DFT results

HSE06 predicts that Pt2Ge3Se5 (R-3m) (at 12 GPa) (remark: doubtful) has an electronic density of states near the Fermi level (within about 0.2 eV) of 0.333 states/eV per atom.
vdW-DF3-opt1 gives CoNiCu4Al4 (Cm) (at 4.5 GPa) an electronic density of states near the Fermi level (within about 0.2 eV) of 0.515 states/eV per atom.
PBEsol predicts that SnLa4Se3 (I4/mmm) has a calculated energy gap of 0.0 eV.
HSE06+D3(BJ) gives ReMoTaSe6 (Cm) ([001]–[010] shear strain: +1.5%) a calculated minimum direct band gap of 1.400 eV.
PBEsol predicts that Zr3O (P6_322) (biaxially strained by +1% in the (0001) plane) has an electronic density of states near the Fermi level (within about 0.2 eV) of 0.699 states/eV per atom, a total energy per atom referenced to zero strain of 2.647 meV/atom and an average in-plane normal stress (+ tensile, − compressive) of 2.490 GPa.
r2SCAN predicts that CeN (Fm-3m) (-1% biaxial strain in the (111) plane) has a lattice parameter a of 5.017 Å, a crystal density of 8.110 g/cc, a ⟨d_NN⟩ of 2.508 Å, a shortest N–neighbor distance in the first coordination shell of 2.508 Å, a longest center-to-vertex distance in the N coordination polyhedron of 2.508 Å and an out-of-plane strain ε_⊥ for the (111) orientation of 0.846 %. Experiment gives unstrained CeN (NaCl type, Fm-3m) a = 5.02 Å. Experiment gives unstrained CeN (cubic, Fm-3m) a density of 7.89 g/cm³ (298 K).
OFR2 gives Pt4RhV3 (Amm2) (at a pressure of 8 GPa) an electronic density of states near the Fermi level (within about 0.2 eV) of 0.990 states/eV per atom.
LAK predicts that AlK2F6 (P-3m1) (at a pressure of 20 GPa) has an electronic density of states near the Fermi level (within about 0.2 eV) of 1.167 states/eV per atom.
PET-OMAD-S (machine-learned potential) predicts that Ge2Si9C5 (R3m) has a ΔE_f of 0.6 eV atom⁻¹.
LDA predicts that ReW2S4Se2 (Cm) (remark: doubtful: it includes the strain energy of another functional's geometry) has a ΔE_f of -0.7 eV atom⁻¹.
HSE12s predicts that Zr2TiMg3 (P4/mmm) has an electronic density of states near the Fermi level (within about 0.2 eV) of 0.557 states/eV per atom.
HSE06 gives Al10WTi (P312) an atomic volume of 16 A^3/atom.
PBEsol predicts that BAl4PSb4 (R3m) has a ΔE_f of 0.0 eV atom⁻¹.
LAK predicts that AuSrO2 (P4/mmm) has an electronic density of states near the Fermi level (within about 0.2 eV) of 0.117 states/eV per atom.
HSE06+D3 predicts that COTe (R3m) has a calculated minimum direct band gap of 4.149 eV.
PBEsol+DMFT gives Cu2Rh5Mn (I4/mmm) a largest screened d-shell local moment in the paramagnetic phase of 2.814 Bohr magnetons and a max. instantaneous d moment of 3.232 Bohr magnetons.
PBEsol gives HgCa2O2I2 (C2/m) a calculated energy gap of 2.2 eV.
PET-OMat-S (machine-learned potential) predicts that Ni2Pt2Co3Mn (P-4m2) has an atomic volume of 12 A^3/atom.
BEEF-vdW predicts that Cu3AgSr4 (Pmm2) has a ΔE_f of -0.2 eV atom⁻¹.
GLLB-SC predicts that Mg4SnTe4Se (Cm) has a conduction-band effective mass of 0.87 m_e.
PBEsol gives Ga5Fe2Ba (Immm) a magnetic moment of 0.3 μB/atom.
PBEsol+SOC gives MnMgSe2 (P-4m2) (at a pressure of 3 GPa) a magnetic moment of 1.2 μB/atom.
r²SCAN+D3(BJ) predicts that C6H11NO5 (P1) (ε_[010] = +0.5%, uniaxial) has a total energy per atom referenced to zero strain of 0.027 meV/atom and an axial stress under uniaxial loading (tensile positive) of 0.223 GPa.
r2SCAN gives Au2In (P63/mmc) (remark: doubtful) a crystal density of 14.71 g/cc.
SevenNet-0 (machine-learned potential) predicts that RbSbV2O6 (I-42m) has an atomic volume of 12 A^3/atom.
BEEF-vdW predicts that LuMg6Ca (P-6m2) has an elastic stiffness c33 of 78.65 GPa, an elastic stiffness c44 of 19.61 GPa, a Poisson's ratio ν_H in the Hill approximation of 0.334, a longitudinal acoustic velocity (polycrystalline average) of 4.246 km/s, a v_t (polycrystal) of 2.121 km/s and a Debye temperature from elastic constants of 240.4 K.
MACE-MPA-0 (machine-learned potential) predicts that Cd3V (Pm-3m) has an atomic volume of 20 A^3/atom.
PBEsol predicts that CoUP2 (P4/nmm) (uniaxial strain ∥ [001]: +3%, transverse dimensions constant) has an electronic density of states near the Fermi level (within about 0.2 eV) of 1.588 states/eV per atom, a spin polarisation near the Fermi level of 59.24 %, a highest spin moment of any atom of 1.499 Bohr magnetons, a total energy per atom referenced to zero strain of 6.058 meV/atom and an axial stress under uniaxial loading (tensile positive) of 4.830 GPa.
r2SCAN gives Ga3N2As (I-4m2) a crystal density of 5.935 g/cc, a ⟨d_NN⟩ of 2.068 Å, a lattice parameter a of 3.477 Å, a lattice constant c of 14.45 Å and an average distance from the Ga site to its first coordination shell of 2.016 Å.
r2SCAN predicts that Pb4BeS4Te (I4/m) has a crystal density of 7.149 g/cc, a ⟨d_NN⟩ of 2.557 Å, a lattice parameter a of 9.309 Å, a lattice constant c of 5.863 Å and a mean Be-site bond distance (CN = 6) of 2.558 Å.
rev-vdW-DF2 gives InGaSTe (R3m) a hole conductivity effective mass (directional harmonic mean) of 0.231 m_e.
HSE06 predicts that FeRu3Al12 (Amm2) has a calculated minimum direct band gap of 1.243 eV.